DFT results

| Compound | Symmetry | Functional | Volume [Å³/atom] |
|---|---|---|---|
| tetragonal CsRb2In9 | I-4m2, No. 119 | PET-MAD-S 1.6 (machine-learned potential) | 34.5 |